transition-state theory on HSE06-D3(BJ)//r2SCAN+rVV10 gives HfCl4 adsorbed on a full inhibitor layer of aniline (bound by aniline + NH2* → C6H6N* + NH3; 3.8 per nm²), less one molecule per cell, on aminated monoclinic HfO2(001), with 3.8 bridging NH2 and 3.8 bridging OH per nm² (1.06 nm² cell, gas at 10 Pa) (remark: not checked against measurements; the slab has a lower form; with estimated vibrations) a log10 θ_eq of the intact molecule at 250 °C, neglecting reactions of 0.0. transition-state theory on rev-vdW-DF2//r2SCAN+rVV10 predicts that the reaction [C6H6N]* + Cu(hfac)2 → hfac* + [C6H6N]Cu(hfac) (Cu(hfac)2 = bis(hexafluoroacetylacetonato)copper) at a full inhibitor layer of aniline (bound by aniline → C6H6N* + ½ H2; 5.4 per nm²), less one molecule per cell, on pristine Cu(111) (1.48 nm² cell, gas at 10 Pa) (remark: not checked against measurements; a surface atom is drawn up, over an unknown barrier; no saddle was found; the products lie above the transition state; with estimated vibrations) has a decadic logarithm of the reaction probability per incident molecule at 250 °C of -20.4. rev-vdW-DF2//r2SCAN+rVV10 predicts that the reaction [C2H5S]* + Ru(tmm)(CO)3 → [C2H5S]Ru(tmm)(CO)2* + CO (Ru(tmm)(CO)3 = tricarbonyl(trimethylenemethane)ruthenium) at a full inhibitor layer of diethyl disulfide (bound by Et2S2 → 2 C2H5S*; 2.8 per nm²) on bare TiN(100) slab (1.78 nm² cell) (remark: not checked against measurements; a higher saddle may lie on the way; from a constrained structure, not a true saddle) has a TS energy relative to separated reactants of 2.31 eV. transition-state theory on r2SCAN+rVV10 predicts that MoO2Cl2 adsorbed on a full inhibitor layer of (dimethylamino)dimethyl(octyl)silane (bound by SiMe2(nOct)(NMe2) + H* → SiC10H23* + C2H7N; 2.8 per nm²) on a-SiO2 (4.1 OH/nm²) (1.45 nm² cell) (remark: not checked against measurements; one patch of a glass that a learned potential made; the slab has a lower form; with estimated vibrations) has an Arrhenius activation energy E_a,des for desorption of the intact molecule, T = 400 °C of 0.53 eV, a lg(A/s⁻¹) for desorption of the undissociated molecule, T = 400 °C of 16.4, a decadic logarithm of the molecular desorption rate constant in s⁻¹ at 250 °C of 11.3, a decadic logarithm of the molecular desorption rate constant in s⁻¹ at 400 °C of 12.5 and a decadic logarithm of the molecular desorption rate constant in s⁻¹ at 550 °C of 13.2. transition-state theory on rev-vdW-DF2//r2SCAN+rVV10 predicts that (1-ethyl-1,4-cyclohexadiene)(ethylbenzene)ruthenium adsorbed on a full inhibitor layer of (dimethylamino)trimethylsilane (bound by SiMe3(NMe2) → SiC5H14N* + ½ H2; 1.9 per nm²) on pristine Ru(0001) (1.57 nm² cell) (remark: not checked against measurements; with estimated vibrations) has a decadic logarithm of the molecular desorption rate constant in s⁻¹ at 150 °C of 12.5. transition-state theory on rev-vdW-DF2//r2SCAN+rVV10 predicts that triisobutylaluminium adsorbed on a full inhibitor layer of butanethiol (bound by BuSH → C4H9S* + ½ H2; 6.1 per nm²), less one molecule per cell, on pristine W(110) (1.48 nm² cell, gas at 10 Pa) (remark: not checked against measurements; the reference layer relaxed to a lower form; with estimated vibrations) has a log10 θ_eq of the intact molecule at 250 °C, neglecting reactions of -10.0.